Calculated properties

We ran r²SCAN+SOC on YbZnSn(10-10) surface (space group P6_3mc) (15.9 Å thick film) (remark: doubtful: it includes the strain energy of another functional's geometry) and found that its surface energy is 1.23 J/m².
Experiment gives bulk Al2O3 (sapphire, R-3c) a band gap of 9.0 eV. When alumina(010) surface (space group C2/c) (8.6 Å thick film) is calculated with HSEsol, the calculated bandgap is 5.19 eV.